Computed values

a free-standing (100) film of 6 cation layers cut from cubic (fluorite, Fm-3m) CeO2, with 1 × (O replaced by 2 F) on each face per 29 Å² cell / r2SCAN+rVV10 (remark: not checked against measurements) / surface energy γ (mean of both faces, relative to the crystal and free HF and H2O at 0 K): 0.40 J m⁻² / energy relative to the bulk cubic (fluorite, Fm-3m) phase and free HF and H2O at 0 K: 121.1 meV per cation / oxygen-to-fluorine substitution energy of the bare film per O replaced by 2 F (reactant HF, byproduct H2O, negative if favorable): -2.801 eV / absolute difference in E_vac between the top and bottom surfaces: 0.01 eV / ionisation energy minus that of the adsorbate-free film (taken from the bulk valence band edge, mean of both sides): 0.42 eV
Pbcn Hf0.5Zr0.5O2 (100) slab in vacuum (4 cation layers), clean slab, Hf and Zr on alternating planes, indexed to a 4.9 × 5.7 × 5.2 Å bulk cell / r2SCAN on r2SCAN+rVV10 geometries (remark: not checked against measurements; it may have no barrier to the lower form; only metastable) / surface energy γ (mean of both faces): 2.03 J m⁻² / E − E(bulk monoclinic P21/c): 1047.9 meV per cation / absolute difference in E_vac between the top and bottom surfaces: 0.00 eV
titanium(III) nitride(243) slab in No. 225, unreconstructed (111)-vicinal surface (N termination), PBEsol lowest-energy edge at midway μ, N least coordinated with 3 neighbours, 1 fewer N per period than bulk and terraces / LDA on rescaled PBEsol geometries (remark: not checked against measurements) / surface energy γ (chemical potentials midway between the pure elements' limits): 3.45 J m⁻²
free-standing β-Ga2O3 (010) slab (C2/m phase) with 10 cation layers, indices referred to a 12.2 × 3.0 × 5.8 Å cell, 3 O adsorbed as peroxide per 69 Å² surface cell on each side / r2SCAN+rVV10 (remark: not checked against measurements) / surface energy γ (mean of both faces, relative to the crystal and free O2 at 0 K): 2.08 J m⁻² / energy relative to bulk β (C2/m) and free O2 at 0 K: 448.2 meV per cation / chemisorption energy per O from O2 as a peroxo species on the bare film (negative when favoured): 0.427 eV / absolute difference in E_vac between the top and bottom surfaces: 0.00 eV
free-standing TiO2(110) (α-PbO2-type parent phase, Pbcn, No. 60, thickness of 4 cation layers), orientation given for a 4.5 × 5.5 × 4.9 Å bulk cell, each surface carrying 3 adsorbed H2O per 35 Å² / one-shot HSE06 on r2SCAN+rVV10 orbitals and geometries (remark: the same calculation in r2SCAN+rVV10 missed its lab check) / surface energy γ (mean of both faces, relative to the crystal and free H2O at 0 K): -0.29 J m⁻² / E_ads per H2O on the clean slab (negative if exothermic): -0.938 eV
free-standing SnO2 in the rutile structure (P42/mnm, (110) slab, thickness = 4 cation layers), (2×1) surface cell, 2 extra O in peroxide form per face per 43 Å² / r2SCAN on r2SCAN+rVV10 geometries (remark: not checked against measurements) / surface energy γ (mean of both faces, relative to the crystal and free O2 at 0 K): 1.94 J m⁻² / relative energy (bulk P42/mnm rutile plus free O2 at 0 K taken as zero): 651.0 meV per cation / chemisorption energy per O from O2 as a peroxo species on the bare film (negative when favoured): 0.855 eV / absolute difference in E_vac between the top and bottom surfaces: 0.00 eV